Formula & Space group & System & Theory & Lowest q = 0 optical phonon frequency ν_opt (minus sign if imaginary) [1/cm] \\
\hline
GaInS₃ & Cmc2₁, no. 36 & under uniaxial strain of -3% in the [100] direction & HSE06+D3(BJ) & 43.35 \\
HgCuAgGeS₄ & I4̄, no. 82 & - & DFT-PBEsol & 32.74 \\
SnInSb & P3m1, no. 156 & in the AuSnSb lattice & DFT-PBEsol & 119.2 \\
Ge₇C & Pm, no. 6 & - & hybrid DFT (HSE06) & 55.87 \\
CdMgSe₂ & P4̄m2, no. 115 & (100) biaxial strain, ε = +1.5% & DFT-PBEsol & 40.10 \\
tetragonal lanthanum fluoroselenide & - & - & DFT (LDA) & 85.55 \\
AlCuBaSi₂ & I4̄m2, no. 119 & under uniaxial strain of -0.8% in the [001] direction & SevenNet-l3i5 (machine-learned potential) & 60.30 \\
SnGaAg₂Sr & Imm2, no. 44 & - & PET-MAD-S 1.6 (machine-learned potential) & 58.15 \\
B2 InRh & - & (110) biaxial strain, ε = -0.8% & hybrid DFT (HSE06) & 170.8 \\
Sc₂BiLaO₆ & R3, no. 146 & in the LaBiAl₂O₆ lattice & DFT-PBEsol & 62.25 \\
InAgAuPd & I4̄m2, no. 119 & - & PET-OMat-S (machine-learned potential) & 75.51 \\
Mg2STe & R3m & - & MACE-MPA-0 (machine-learned potential) & 30.35 \\